Computed values

1. TiMo2TaSi4 [Pmm2], +3% uniaxial strain along [010]: PET-OMAD-S (machine-learned potential) lowest zone-centre optic mode frequency (negative when imaginary) 111.7 cm⁻¹